First-principles data

[r2SCAN meta-GGA] CaCu5-type lanthanum pentanickel (No. 191): net magnetization = 0.29 μB per atom
[RPBE] MnCr3Se4 (No. 10): net magnetization = 0.09 μB per atom
[DFT (PBEsol)] NiCu2Co (No. 65): net magnetization = 0.52 μB per atom
[DFT (PBE)] Fe2Co4InAl (R-3m), +3.6% biaxial strain in the (0001) plane: net magnetization = 1.27 μB per atom